P42/nmc-phase ZrO2 whose cation sites are 6.25% Er and whose O sites are 1.56% vacant, the vacancies compensating the dopant (clamped to the polar phase's (111) plane at 0% biaxial strain, in its own lowest orientation, one quasi-random Zr30Er2O63 cell) was studied in HSE06 on r2SCAN+rVV10 geometries (remark: not checked against measurements; 4f levels left out), where its energy of the highest filled state with respect to the polar Pca2_1 film's, with the anions as the alignment reference equals -0.14 eV and its CBM relative to the polar Pca21 film's CBM, anion-aligned equals 0.68 eV. P42/nmc-phase ZrO2 whose cation sites are 12.5% Y and whose O sites are 3.12% vacant, the vacancies compensating the dopant (clamped to the polar phase's (111) plane at +2% biaxial strain, in its own lowest orientation, one quasi-random Zr28Y4O62 cell) was studied in HSE06 on r2SCAN+rVV10 geometries (remark: not checked against measurements; the polar phase is strongly distorted; a more distorted form of the stress-free polar phase is lower; the tetragonal cell is distorted, and is tetragonal only on average), where its energy of the highest filled state with respect to the polar Pca2_1 film's, with the anions as the alignment reference equals -0.07 eV and its CBM relative to the polar Pca21 film's CBM, anion-aligned equals 0.38 eV. Ba-substituted polar orthorhombic Hf0.5Zr0.5O2 with Ba on 3.12% of cation sites and 1.56% of the O sites vacant to compensate it (clamped to the polar phase's (001) plane at -3% biaxial strain, in its own lowest orientation, one quasi-random Zr16Hf15BaO63 cell) was studied in HSE06 on r2SCAN+rVV10 geometries (remark: not checked against measurements), where its energy of the highest filled state with respect to the polar Pca2_1 film's, with the anions as the alignment reference equals -0.12 eV and its CBM relative to the polar Pca21 film's CBM, anion-aligned equals -0.12 eV. monoclinic (P21/c) HfO2 with Nd on 6.25% of the cation sites and compensating vacancies on 1.56% of the O sites (clamped to the polar phase's (111) plane at +2% biaxial strain, in its own lowest orientation, one quasi-random Hf30Nd2O63 cell) was studied in HSE06 on r2SCAN+rVV10 geometries (remark: not checked against measurements; 4f levels left out), where its energy of the highest filled state with respect to the polar Pca2_1 film's, with the anions as the alignment reference equals -0.13 eV and its CBM relative to the polar Pca21 film's CBM, anion-aligned equals -0.03 eV.